Computed values

Calculations on the initial uptake of tricarbonyl(trimethylenemethane)ruthenium after the inhibitor aniline (100 Pa; a layer with a one-molecule gap in each cell wherever it stays) on bare TiN(100) vs. amorphous SiO2 (4.1 OH nm⁻²) (precursor at 10 Pa) with transition-state theory on optB88-vdW//r²SCAN+rVV10 (no better than guessing on published processes) (remark: r2SCAN+rVV10 missed its lab check on sticking probabilities; first steps on ideal surfaces, not a film's selectivity; one patch of a glass that a learned potential made; the limits are for a further step that takes 1 s or no time; the reference surface relaxed to a lower form; the slab has a lower form; this approach missed its lab check on selectivity; uptake on TiN(100) is rough) yield a lower limit of the base-10 logarithm of the rate of uptake on TiN(100) relative to that on SiO2 at 150 °C of -12.8, a lower limit of the base-10 logarithm of the rate of uptake on TiN(100) relative to that on SiO2 at 250 °C of -12.8, a lower limit of the base-10 logarithm of the rate of uptake on TiN(100) relative to that on SiO2 at 350 °C of -12.7, an upper estimate of the log10 relative uptake rate, TiN (100) versus SiO2, at 150 °C of -4.7, an upper estimate of the log10 relative uptake rate, TiN (100) versus SiO2, at 250 °C of -1.8 and an upper estimate of the log10 relative uptake rate, TiN (100) versus SiO2, at 350 °C of 0.4.